DFT results

r²SCAN gives In<sub>2</sub>CuSi<sub>2</sub>N<sub>5</sub> (Aea2) a ρ of 5.67 g/cm³, an energy relative to the most stable decomposition products of 112 meV/atom and a cohesive energy per atom of 4.72 eV per atom.
r²SCAN predicts that Mn<sub>2</sub>Zn<sub>3</sub>Cd<sub>3</sub>CuLu<sub>2</sub>Tl<sub>3</sub>S<sub>13</sub> (Cm) has a ρ of 5.62 g/cm³, an energy relative to the most stable decomposition products of 34 meV/atom and a cohesive energy per atom of 3.71 eV per atom.